We ran DFT (PBE) on a B atom occupying a C lattice site (B_C) (4-fold site) in C2 Ge2 Si3 Ta1 (space group Pm) (dopant: B, 12.5%) and found that its D(E) averaged from about 0.4 eV below to about 0.4 eV above E_F is 0.294 states/eV per atom.
We ran r2SCAN meta-GGA on Cu5 Mg3 (space group C222) and found that its D(E) averaged from about 0.4 eV below to about 0.4 eV above E_F is 0.288 states/eV per atom.
We ran rev-vdW-DF2 on Zr2AlC MAX phase (space group P63/mmc) and found that its D(E) averaged from about 0.4 eV below to about 0.4 eV above E_F is 0.423 states/eV per atom.
When neutral C on the Al site (C_Al) in vanadium aluminium carbide MAX phase (space group P63/mmc) (periodic cell with 32 atoms) is calculated with DFT-LDA, the D(E) averaged from about 0.4 eV below to about 0.4 eV above E_F is 0.598 states/eV per atom.
We ran DFT (PBE) on Au4 In1 Y1 (space group F-43m) and found that its D(E) averaged from about 0.4 eV below to about 0.4 eV above E_F is 0.235 states/eV per atom.
When neutral Mo on the Ti site (Mo_Ti) in Mo1 Ni4 Ti1 (space group F-43m) (periodic cell with 24 atoms) is calculated with DFT (PBEsol), the D(E) averaged from about 0.4 eV below to about 0.4 eV above E_F is 1.390 states/eV per atom, the spin polarization near the Fermi level is -0.78 % and the largest on-site spin moment is 0.167 μ_B.
When a neutral Al vacancy (site 2 of 2) in dhcp Al (space group P63/mmc) (36-atom cell) is calculated with DFT-LDA, the D(E) averaged from about 0.4 eV below to about 0.4 eV above E_F is 0.405 states/eV per atom.
When PdAu (space group R-3m) is calculated with DFT (PBE) (remark: doubtful), the D(E) averaged from about 0.4 eV below to about 0.4 eV above E_F is 0.607 states/eV per atom.